Relaxed structures from a DFT study of Pd on Si's site next to interstitial H in Si (Fd-3m)

They can include metastable forms and reference structures, such as a clean host or a free molecule. Learned potentials proposed many of the starting structures, and made any amorphous part.

A periodic cell (HPdSi255, charge +1), relaxed in HSE06:
257
Lattice="-10.8781 10.8781 10.8781 10.8781 -10.8781 10.8781 10.8781 10.8781 -10.8781" pbc="T T T"
Si 9.557 9.538 -9.509
Si 8.173 10.876 -8.157
Si 9.528 6.79 -6.782
Si 14.936 6.781 -6.774
Si 6.807 9.519 -6.801
Si 12.209 9.286 -6.567
Si 8.163 8.158 -5.439
Si 5.447 10.882 -5.441
Si 13.579 7.972 -5.253
Si 6.801 6.799 -4.08
Si 9.527 9.501 -4.071
Si 6.814 12.238 -4.085
Si 4.083 14.964 -4.073
Si 12.199 6.667 -3.948
Si 8.161 5.439 -2.72
Si 10.872 8.142 -2.688
Si 5.444 8.168 -2.728
Si 8.168 10.88 -2.718
Si 5.446 13.599 -2.723
Si 2.714 16.328 -2.711
Si 13.609 5.36 -2.641
Si 14.961 1.351 -1.352
Si 6.799 4.084 -1.365
Si 4.079 6.815 -1.373
Si 6.804 9.518 -1.361
Si 4.083 12.237 -1.366
Si 12.232 4.028 -1.309
Si 9.507 6.791 -1.339
Si 14.958 6.788 -1.344
Si 12.235 9.513 -1.345
Si 2.75 2.812 -0.094
Si 0.043 0.019 0.006
Si 5.419 0.044 -0.009
Si 10.874 -0.006 0.005
Si 16.327 -0.005 0.003
Si 8.164 2.727 -0.008
Si 13.603 2.686 0.033
Si 10.878 5.431 0.012
Si 5.45 5.465 -0.016
Si 2.718 8.167 -0.007
Si 8.157 8.163 0.009
Si 13.598 8.153 0.01
Si 5.441 10.88 -0.004
Si 2.718 13.593 -0.007
Si 5.426 16.322 0.005
Si 6.806 1.371 1.348
Si 1.47 1.457 1.261
Si -1.344 4.076 1.347
Si 4.083 4.119 1.333
Si 9.509 -1.36 1.362
Si 4.037 -1.262 1.366
Si 12.234 1.34 1.379
Si 17.688 1.358 1.361
Si 9.516 4.077 1.366
Si 14.961 4.071 1.367
Si 1.358 6.81 1.354
Si 6.797 6.809 1.364
Si 12.239 6.793 1.367
Si 4.079 9.521 1.356
Si 9.519 9.521 1.364
Si 1.356 12.234 1.351
Si 6.799 12.237 1.358
Si 4.076 14.949 1.359
Si -1.357 14.954 1.356
Si 1.375 17.658 1.357
Si 5.37 -2.673 2.74
Si 10.873 -2.718 2.718
Si 8.147 0.002 2.717
Si 13.601 -0.009 2.728
Si 0.043 2.712 2.7
Si 5.419 2.727 2.675
Si 10.874 2.714 2.724
Si 16.327 2.716 2.724
Si -2.706 5.432 2.722
Si 8.147 5.434 2.717
Si 13.599 5.432 2.723
Si 2.72 5.454 2.712
Si -0.001 8.163 2.719
Si 5.435 8.164 2.721
Si 10.875 8.154 2.72
Si 2.716 10.878 2.717
Si 8.158 10.879 2.72
Si -0.001 13.591 2.715
Si 5.438 13.593 2.719
Si -2.71 16.316 2.717
Si 2.72 16.3 2.728
Si 0.022 19.014 2.709
Pd 2.465 -0.032 2.751
H 2.869 -1.192 3.914
Si 4.038 1.352 3.982
Si 9.508 -4.074 4.076
Si 14.96 -4.073 4.073
Si 6.786 -1.359 4.077
Si 12.234 -1.359 4.078
Si -1.321 1.35 4.059
Si 9.509 1.357 4.079
Si 14.962 1.361 4.082
Si -4.064 4.071 4.081
Si 1.355 4.097 4.068
Si 6.78 4.073 4.076
Si 12.236 4.075 4.081
Si -1.36 6.803 4.079
Si 4.074 6.807 4.08
Si 9.511 6.793 4.08
Si 14.962 6.792 4.079
Si 1.358 9.519 4.082
Si 6.798 9.52 4.08
Si 12.237 9.515 4.078
Si -1.359 12.233 4.076
Si 4.08 12.234 4.08
Si 1.357 14.942 4.084
Si -4.074 14.959 4.079
Si 6.794 14.952 4.08
Si 10.873 -5.432 5.432
Si 8.148 -2.72 5.438
Si 13.601 -2.709 5.428
Si 5.37 -0.022 5.393
Si 10.873 0.001 5.437
Si -2.693 2.71 5.431
Si 2.693 2.701 5.401
Si 8.136 2.708 5.431
Si 13.598 2.723 5.444
Si -5.432 5.434 5.439
Si -0.002 5.448 5.441
Si 5.431 5.439 5.433
Si 10.87 5.431 5.437
Si -2.723 8.16 5.44
Si 2.718 8.163 5.445
Si 8.155 8.156 5.436
Si 13.596 8.152 5.434
Si -0.003 10.877 5.443
Si 5.442 10.877 5.444
Si -2.721 13.588 5.434
Si 2.72 13.587 5.444
Si 8.158 13.596 5.438
Si 5.44 16.305 5.447
Si 0.021 0.01 5.462
Si -0.006 16.285 5.455
Si 6.795 -4.082 6.801
Si 12.233 -4.058 6.777
Si 4.058 -1.385 6.816
Si 9.508 -1.357 6.793
Si 14.96 -1.354 6.792
Si 1.374 1.362 6.817
Si 6.754 1.35 6.773
Si 12.235 1.36 6.795
Si -1.355 4.082 6.799
Si 4.078 4.063 6.777
Si 9.505 4.072 6.793
Si -4.081 6.799 6.801
Si 1.356 6.803 6.803
Si 6.797 6.796 6.798
Si 12.234 6.794 6.794
Si -1.367 9.517 6.804
Si 4.083 9.518 6.805
Si 9.518 9.518 6.793
Si -4.081 12.233 6.788
Si 1.36 12.23 6.804
Si 6.807 12.235 6.805
Si -1.371 14.936 6.806
Si 4.08 14.941 6.809
Si 13.603 -5.405 8.124
Si 8.132 -0.005 8.14
Si 2.714 5.429 8.147
Si 10.876 8.156 8.149
Si -5.428 13.613 8.132
Si 8.158 -5.44 8.159
Si 5.44 -2.728 8.17
Si 10.873 -2.713 8.151
Si 2.72 -0.009 8.175
Si 13.598 0.002 8.153
Si 0.001 2.726 8.164
Si 5.426 2.714 8.153
Si 10.87 2.716 8.151
Si -2.722 5.441 8.16
Si 8.156 5.437 8.156
Si -5.447 8.164 8.158
Si -0.008 8.16 8.166
Si 5.446 8.158 8.163
Si -2.73 10.88 8.163
Si 2.721 10.874 8.165
Si 8.172 10.875 8.164
Si 0 13.585 8.166
Si 5.445 13.587 8.165
Si 9.534 -9.506 9.52
Si 6.801 -6.8 9.519
Si 12.227 -6.745 9.464
Si 9.514 -4.071 9.513
Si 6.794 -1.361 9.523
Si 12.234 -1.355 9.511
Si -1.357 1.363 9.521
Si 4.076 1.36 9.526
Si 9.502 1.359 9.503
Si -4.083 4.085 9.52
Si 1.358 4.084 9.523
Si 6.795 4.077 9.512
Si 12.236 4.074 9.513
Si -6.8 6.82 9.533
Si -1.374 6.804 9.525
Si 4.083 6.792 9.511
Si 9.523 6.799 9.515
Si -4.098 9.52 9.523
Si 1.358 9.516 9.522
Si 6.814 9.516 9.526
Si -1.362 12.231 9.52
Si -6.795 12.264 9.477
Si 8.165 -8.159 10.877
Si 5.445 -5.446 10.888
Si 10.879 -5.426 10.869
Si 8.158 -2.719 10.879
Si -0.001 0.004 10.884
Si 5.438 0 10.882
Si 10.868 0 10.866
Si -2.724 2.725 10.879
Si 2.718 2.725 10.882
Si 8.155 2.718 10.872
Si -0.008 5.446 10.881
Si 5.446 5.442 10.877
Si 10.879 5.434 10.871
Si -8.185 8.196 10.896
Si -2.742 8.166 10.889
Si 2.72 8.153 10.874
Si 8.186 8.166 10.887
Si 6.807 -4.086 12.24
Si 4.08 -1.361 12.241
Si 9.517 -1.358 12.235
Si 1.356 1.368 12.241
Si 6.799 1.361 12.238
Si -1.376 4.094 12.238
Si 4.083 4.085 12.238
Si -4.125 6.824 12.247
Si 1.357 6.802 12.237
Si 6.814 6.804 12.237
Si 4.084 9.515 12.236
Si 5.442 -2.725 13.598
Si 2.716 0.002 13.597
Si 8.158 -0.001 13.596
Si -0.01 2.731 13.597
Si 5.441 2.723 13.595
Si 2.72 5.444 13.595
Si -2.746 5.457 13.602
Si 5.447 8.16 13.594
Si 6.798 -1.361 14.955
Si -1.361 1.362 14.955
Si 4.079 1.363 14.954
Si 1.356 4.086 14.952
Si -0.001 0 16.311
Si 5.435 -0.002 16.311
Si 2.718 2.726 16.308
Si 5.444 5.447 16.307
Si 4.074 -1.361 17.668
Si 1.358 1.365 17.665
Si -1.364 4.084 17.668
Si 4.079 4.092 17.66
Si 2.72 0.007 19.021
Si 0.001 2.728 19.022
Si 1.355 -1.349 20.378

A periodic cell (HPdSi255, net moment 1 μB), relaxed in HSE06:
257
Lattice="-10.8781 10.8781 10.8781 10.8781 -10.8781 10.8781 10.8781 10.8781 -10.8781" pbc="T T T"
Si 9.561 9.537 -9.518
Si 8.181 10.875 -8.16
Si 9.529 6.792 -6.793
Si 14.936 6.792 -6.778
Si 6.812 9.521 -6.801
Si 12.238 9.323 -6.636
Si 16.314 5.434 -5.435
Si 8.17 8.158 -5.441
Si 5.45 10.881 -5.441
Si 13.575 8.006 -5.283
Si 6.805 6.801 -4.082
Si 4.083 9.523 -4.085
Si 9.535 9.507 -4.076
Si 6.817 12.238 -4.086
Si 4.083 14.955 -4.082
Si 12.207 6.689 -3.968
Si 8.159 5.438 -2.719
Si 13.605 5.373 -2.652
Si 10.873 8.144 -2.692
Si 5.444 8.165 -2.726
Si 8.171 10.878 -2.721
Si 5.447 13.598 -2.724
Si 9.508 1.355 -1.355
Si 14.961 1.353 -1.353
Si 6.795 4.082 -1.364
Si 4.08 6.809 -1.37
Si 6.805 9.519 -1.363
Si 4.083 12.237 -1.367
Si 4.072 17.681 -1.365
Si 12.232 4.035 -1.316
Si 9.508 6.792 -1.342
Si 14.959 6.791 -1.346
Si 12.237 9.515 -1.348
Si 2.737 2.786 -0.076
Si 5.383 0.026 0.015
Si 10.869 -0.005 0.005
Si 16.327 -0.002 0.004
Si 8.148 2.718 0
Si 13.601 2.69 0.028
Si 10.874 5.429 0.011
Si 5.442 5.452 -0.008
Si 2.718 8.162 -0.007
Si 8.155 8.161 0.008
Si 13.598 8.153 0.008
Si 5.44 10.879 -0.004
Si 2.721 13.595 -0.005
Si 5.425 16.327 0.002
Si 2.696 19.049 -0.015
Si 1.469 1.369 1.238
Si 4.082 4.097 1.345
Si 1.37 17.659 1.346
Si 9.501 -1.356 1.364
Si 14.962 -1.357 1.363
Si 3.938 -1.267 1.361
Si 12.231 1.342 1.376
Si 6.779 1.368 1.36
Si 17.692 1.358 1.361
Si -1.324 4.055 1.356
Si 9.509 4.074 1.366
Si 14.963 4.071 1.366
Si 1.361 6.803 1.357
Si 6.795 6.804 1.363
Si 12.237 6.792 1.365
Si -1.358 9.517 1.36
Si 4.077 9.519 1.356
Si 9.518 9.521 1.362
Si 1.361 12.235 1.356
Si 6.798 12.239 1.358
Si -1.357 14.954 1.359
Si 4.076 14.954 1.359
Si 10.867 -2.715 2.718
Si 16.327 -2.715 2.718
Si 5.336 -2.646 2.727
Si 8.136 0.004 2.72
Si 13.599 -0.006 2.728
Si 0.077 2.674 2.689
Si 5.434 2.743 2.715
Si 10.87 2.713 2.723
Si 16.329 2.715 2.723
Si -2.695 5.421 2.718
Si 2.722 5.444 2.715
Si 8.159 5.445 2.721
Si 13.599 5.431 2.722
Si 0.001 8.159 2.72
Si 5.433 8.161 2.72
Si 10.88 8.16 2.719
Si -2.719 10.876 2.719
Si 2.716 10.877 2.719
Si 8.156 10.88 2.719
Si 0.001 13.593 2.718
Si 5.436 13.596 2.718
Si -2.713 16.314 2.72
Si 2.718 16.308 2.725
Si 0.025 19.016 2.708
Pd 2.53 0.02 2.81
Si 9.501 -4.069 4.076
Si 14.961 -4.072 4.073
Si 12.231 -1.358 4.078
Si 6.762 -1.345 4.08
H 2.93 -0.95 4.107
Si -1.311 1.346 4.06
Si 4.078 1.398 4.061
Si 9.504 1.358 4.08
Si 14.963 1.359 4.08
Si -4.06 4.069 4.08
Si 1.369 4.075 4.073
Si 6.798 4.091 4.081
Si 12.235 4.072 4.077
Si -1.355 6.796 4.081
Si 4.075 6.802 4.082
Si 9.52 6.802 4.078
Si 14.963 6.791 4.078
Si -4.079 9.515 4.077
Si 1.357 9.518 4.084
Si 6.795 9.519 4.076
Si -1.358 12.234 4.077
Si 4.076 12.236 4.078
Si 1.358 14.948 4.084
Si -4.077 14.957 4.078
Si 6.792 14.957 4.08
Si 10.869 -5.429 5.43
Si 16.322 -5.432 5.43
Si 8.135 -2.711 5.432
Si 13.599 -2.71 5.429
Si 0.037 -0.002 5.45
Si 5.404 0.02 5.434
Si 10.869 0 5.437
Si -2.686 2.706 5.428
Si 2.73 2.733 5.444
Si 8.143 2.716 5.44
Si 13.598 2.717 5.438
Si -5.429 5.432 5.437
Si 0.006 5.436 5.435
Si 5.437 5.445 5.443
Si 10.873 5.432 5.434
Si -2.72 8.156 5.439
Si 2.717 8.16 5.446
Si 8.155 8.159 5.434
Si 13.599 8.153 5.433
Si -0.006 10.876 5.446
Si 5.435 10.877 5.438
Si -2.721 13.589 5.435
Si 2.718 13.59 5.444
Si 8.155 13.599 5.435
Si -0.006 16.293 5.451
Si 6.793 -4.079 6.8
Si 12.233 -4.062 6.78
Si 4.067 -1.373 6.81
Si 9.504 -1.357 6.794
Si 1.382 1.367 6.808
Si 6.785 1.356 6.806
Si 12.234 1.358 6.794
Si -1.353 4.08 6.798
Si 4.081 4.093 6.812
Si 9.511 4.075 6.796
Si -4.081 6.8 6.801
Si 1.355 6.799 6.804
Si 6.799 6.802 6.8
Si 12.236 6.791 6.788
Si -1.372 9.518 6.808
Si 4.081 9.518 6.805
Si 9.515 9.519 6.788
Si -4.081 12.234 6.789
Si 1.358 12.232 6.805
Si 6.796 12.236 6.794
Si -1.369 14.941 6.804
Si 4.079 14.946 6.808
Si 13.6 -5.411 8.129
Si 10.872 8.152 8.138
Si 8.158 10.878 8.149
Si -5.432 13.609 8.134
Si 8.157 -5.438 8.157
Si 5.438 -2.723 8.167
Si 10.871 -2.715 8.151
Si 2.721 -0.006 8.172
Si 8.152 0 8.162
Si 13.598 0.001 8.153
Si 0.006 2.722 8.16
Si 5.435 2.723 8.165
Si 10.874 2.716 8.154
Si -2.721 5.439 8.158
Si 2.718 5.45 8.17
Si 8.157 5.439 8.159
Si 13.595 5.437 8.153
Si -5.447 8.162 8.158
Si -0.01 8.159 8.165
Si 5.445 8.162 8.166
Si -2.74 10.877 8.17
Si 2.719 10.875 8.165
Si -0.004 13.586 8.167
Si 5.444 13.59 8.163
Si 6.803 -6.801 9.521
Si 12.232 -6.758 9.473
Si 9.516 -4.076 9.516
Si 6.797 -1.362 9.525
Si 12.235 -1.358 9.511
Si -1.357 1.365 9.52
Si 4.078 1.363 9.526
Si 9.516 1.359 9.518
Si -4.084 4.087 9.521
Si 1.356 4.087 9.524
Si 6.799 4.082 9.522
Si 12.238 4.073 9.511
Si -1.379 6.807 9.528
Si 4.082 6.807 9.527
Si 9.522 6.799 9.514
Si -4.116 9.528 9.537
Si 1.355 9.517 9.523
Si 6.813 9.519 9.525
Si 12.225 9.517 9.488
Si -6.797 12.261 9.483
Si 8.171 -8.161 10.875
Si 5.445 -5.445 10.886
Si 10.881 -5.434 10.871
Si 8.159 -2.721 10.881
Si -0.001 0.004 10.883
Si 5.438 0 10.882
Si 10.877 -0.001 10.875
Si -2.724 2.725 10.878
Si 2.718 2.727 10.882
Si 8.158 2.719 10.878
Si -0.011 5.448 10.881
Si 5.446 5.447 10.882
Si 10.878 5.431 10.87
Si -2.751 8.168 10.89
Si 2.719 8.164 10.884
Si 8.186 8.167 10.887
Si 6.813 -4.093 12.242
Si 4.081 -1.363 12.241
Si 1.354 1.37 12.24
Si 6.799 1.36 12.239
Si -1.382 4.1 12.24
Si 4.082 4.087 12.239
Si 1.354 6.805 12.239
Si 6.814 6.806 12.239
Si -4.142 6.842 12.254
Si 5.446 -2.728 13.597
Si 2.718 0.004 13.596
Si -0.013 2.734 13.596
Si 5.44 2.722 13.596
Si 2.718 5.446 13.595
Si -2.756 5.467 13.598
Si 1.362 -1.359 14.955
Si -1.363 1.363 14.954
Si 4.079 1.363 14.954
Si 1.354 4.088 14.952
Si -0.001 0.002 16.31
Si 5.436 -0.003 16.311
Si 2.717 2.727 16.308
Si 4.075 -1.361 17.668
Si 1.358 1.365 17.665
Si -1.364 4.085 17.668
Si 4.079 4.091 17.662
Si 2.717 0.004 19.022
Si -0.001 2.728 19.022
Si -1.361 1.365 20.377
Si 0.02 0.021 21.726

A periodic cell (HPdSi255, charge -1), relaxed in HSE06:
257
Lattice="-10.8781 10.8781 10.8781 10.8781 -10.8781 10.8781 10.8781 10.8781 -10.8781" pbc="T T T"
Si 8.16 10.873 -8.161
Si 12.157 9.427 -6.783
Si 6.798 9.519 -6.797
Si 10.865 5.432 -5.433
Si 13.523 8.123 -5.403
Si 8.147 8.151 -5.433
Si 10.858 10.832 -5.428
Si 5.44 10.881 -5.435
Si 14.956 4.086 -4.082
Si 6.79 6.795 -4.077
Si 4.079 9.519 -4.078
Si 9.493 9.51 -4.057
Si 6.802 12.242 -4.077
Si 4.079 14.976 -4.062
Si 12.224 6.755 -4.035
Si 8.157 5.438 -2.72
Si 13.596 5.414 -2.692
Si 10.867 8.15 -2.709
Si 5.433 8.156 -2.715
Si 2.722 10.879 -2.715
Si 8.141 10.875 -2.704
Si 5.441 13.607 -2.715
Si 2.723 16.348 -2.693
Si 4.084 1.38 -1.379
Si 6.801 4.078 -1.363
Si 4.078 6.793 -1.358
Si 9.513 6.796 -1.35
Si 1.364 9.515 -1.356
Si 4.08 12.243 -1.357
Si 1.362 14.968 -1.353
Si 12.239 4.061 -1.343
Si 6.786 9.518 -1.348
Si 5.427 0.037 0.008
Si 2.701 2.705 -0.018
Si 8.179 2.726 -0.011
Si 13.6 2.707 0.01
Si 19.035 2.717 -0.004
Si 0.001 5.425 -0.001
Si 5.434 5.427 0.002
Si 10.884 5.439 0.003
Si 2.718 8.151 0.004
Si 8.151 8.156 0.006
Si 0.015 10.876 0.015
Si 5.43 10.879 0.009
Si 2.723 13.606 0.004
Si 0.006 16.331 0.005
Si 1.424 1.235 1.283
Si 6.824 1.38 1.349
Si 9.517 -1.357 1.362
Si 3.992 -1.151 1.432
Si 12.239 1.35 1.365
Si 17.678 1.357 1.361
Si -1.328 4.037 1.364
Si 4.079 4.053 1.353
Si 9.529 4.084 1.362
Si 14.96 4.079 1.359
Si 1.361 6.785 1.362
Si 6.796 6.792 1.362
Si 12.244 6.803 1.359
Si -1.357 9.512 1.36
Si 4.073 9.514 1.365
Si 9.516 9.521 1.357
Si 1.368 12.241 1.367
Si 6.797 12.244 1.357
Si -1.359 14.964 1.362
Si 4.073 14.974 1.366
Si 1.349 17.704 1.371
Si 16.316 -2.718 2.718
Si 5.36 -2.615 2.735
Si 8.161 0.006 2.721
Si 13.6 -0.003 2.725
Si 0.064 2.631 2.682
Si 10.883 2.718 2.721
Si 16.32 2.72 2.721
Si 5.513 2.769 2.716
Si -2.7 5.413 2.716
Si 2.725 5.418 2.714
Si 13.601 5.44 2.719
Si 8.19 5.465 2.721
Si 0 8.148 2.719
Si 5.435 8.152 2.721
Si 10.89 8.172 2.716
Si -2.717 10.875 2.718
Si 2.718 10.876 2.725
Si 8.155 10.88 2.717
Si 0.003 13.602 2.72
Si 5.436 13.607 2.716
Si 2.713 16.338 2.723
Si -0.064 18.996 2.736
Pd 2.637 0.082 2.919
Si 4.257 1.347 4.039
Si 9.518 -4.076 4.079
Si 4.051 -4.044 4.092
Si 12.238 -1.361 4.08
Si 6.804 -1.344 4.097
Si -1.337 1.338 4.073
Si 9.524 1.361 4.083
Si 14.959 1.365 4.085
Si 1.378 4.027 4.057
Si -4.073 4.073 4.084
Si 6.846 4.116 4.081
Si 12.243 4.08 4.079
Si -1.352 6.78 4.08
Si 4.077 6.786 4.077
Si 9.54 6.818 4.079
Si -4.074 9.512 4.078
Si 1.356 9.512 4.08
Si 6.795 9.517 4.075
Si -1.357 12.237 4.075
Si 4.078 12.242 4.075
Si 1.358 14.966 4.08
Si -1.404 17.641 4.082
H 3.169 -0.531 4.311
Si 5.427 -5.419 5.43
Si 8.163 -2.717 5.439
Si 13.598 -2.718 5.437
Si 10.882 0.001 5.442
Si -2.706 2.705 5.428
Si 2.763 2.652 5.38
Si 8.174 2.727 5.447
Si 13.601 2.73 5.45
Si -5.434 5.44 5.443
Si 0.017 5.404 5.421
Si 5.445 5.433 5.436
Si 10.887 5.443 5.438
Si -2.715 8.148 5.439
Si 2.716 8.148 5.436
Si 8.158 8.159 5.435
Si -5.438 10.872 5.436
Si -0.001 10.875 5.439
Si 5.431 10.877 5.43
Si -2.722 13.59 5.435
Si 2.72 13.603 5.435
Si 5.51 0.037 5.492
Si 6.797 -4.075 6.796
Si 12.239 -4.078 6.794
Si 4.067 -1.356 6.768
Si 9.525 -1.361 6.805
Si 1.37 1.335 6.764
Si 6.856 1.367 6.849
Si 12.241 1.362 6.803
Si 4.083 4.046 6.772
Si -1.357 4.071 6.793
Si 9.53 4.085 6.802
Si -4.084 6.803 6.809
Si 1.357 6.779 6.79
Si 6.798 6.797 6.797
Si 12.242 6.802 6.798
Si -6.801 9.522 6.8
Si -1.361 9.514 6.799
Si 4.075 9.513 6.792
Si 9.513 9.52 6.793
Si -4.077 12.233 6.792
Si 1.363 12.238 6.793
Si 6.786 12.239 6.784
Si -1.365 14.949 6.799
Si 5.429 -2.709 8.143
Si 2.722 -0.005 8.149
Si 0.013 2.703 8.135
Si 2.725 5.417 8.14
Si 10.875 8.157 8.149
Si 8.139 10.878 8.139
Si -5.433 13.603 8.142
Si 8.155 -5.437 8.156
Si 13.595 -5.437 8.151
Si 10.882 -2.724 8.161
Si 8.195 -0.002 8.192
Si 5.448 2.718 8.162
Si 10.887 2.725 8.166
Si -2.718 5.437 8.156
Si 8.161 5.44 8.159
Si -0.002 8.148 8.154
Si -5.445 8.17 8.172
Si 5.436 8.156 8.154
Si -2.722 10.877 8.161
Si 2.719 10.875 8.154
Si 0.005 13.594 8.155
Si 5.437 13.6 8.153
Si 6.798 -6.799 9.518
Si 12.241 -6.797 9.507
Si 4.081 -4.076 9.515
Si 9.52 -4.086 9.521
Si 1.357 -1.359 9.513
Si 6.799 -1.363 9.515
Si -1.361 1.364 9.51
Si 4.078 1.356 9.512
Si 9.543 1.362 9.541
Si -4.088 4.099 9.527
Si 1.355 4.072 9.506
Si 6.8 4.082 9.522
Si -1.372 6.803 9.523
Si 4.077 6.786 9.506
Si 9.517 6.802 9.517
Si -4.091 9.535 9.531
Si 1.36 9.512 9.512
Si 6.793 9.516 9.513
Si 12.218 9.525 9.507
Si -1.35 12.235 9.512
Si 4.079 12.236 9.514
Si 9.489 12.238 9.49
Si -6.818 6.856 9.565
Si 10.84 10.885 10.838
Si 5.44 -5.437 10.875
Si 2.721 -2.716 10.874
Si 8.158 -2.725 10.876
Si -0.004 0.002 10.873
Si 5.441 0 10.874
Si -2.723 2.729 10.873
Si 2.716 2.717 10.871
Si 8.165 2.722 10.881
Si -0.004 5.438 10.871
Si 5.436 5.438 10.878
Si -5.451 5.47 10.891
Si -2.735 8.169 10.886
Si 2.72 8.152 10.87
Si 8.153 8.159 10.877
Si -8.173 8.255 10.943
Si 0.003 10.872 10.876
Si 5.439 10.878 10.876
Si 6.812 -4.094 12.24
Si 4.083 -1.361 12.236
Si 1.352 1.365 12.234
Si 6.801 1.358 12.236
Si -1.379 4.1 12.238
Si 4.075 4.075 12.233
Si 1.358 6.796 12.232
Si 6.794 6.796 12.237
Si 4.079 9.516 12.234
Si 9.515 9.514 12.231
Si -4.131 6.86 12.262
Si 5.447 -2.727 13.595
Si 2.717 0.002 13.593
Si -0.013 2.731 13.593
Si 5.427 2.706 13.594
Si 2.717 5.438 13.594
Si 8.129 5.413 13.6
Si -2.748 5.472 13.596
Si 0.001 8.158 13.594
Si 4.084 -4.08 14.958
Si 1.365 -1.353 14.957
Si -1.365 1.364 14.954
Si 4.074 1.352 14.956
Si -4.089 4.093 14.957
Si 1.357 4.079 14.954
Si 6.779 4.059 14.956
Si 4.077 6.8 14.953
Si 2.724 -2.717 16.316
Si -0.003 0.004 16.313
Si -2.727 2.727 16.311
Si 2.716 2.717 16.313
Si -0.001 5.44 16.313
Si 5.433 5.437 16.312
Si 1.356 1.361 17.675
Si -1.363 4.081 17.672
Si 4.076 4.081 17.669
Si 2.717 0.004 19.036
Si -0.007 2.722 19.032
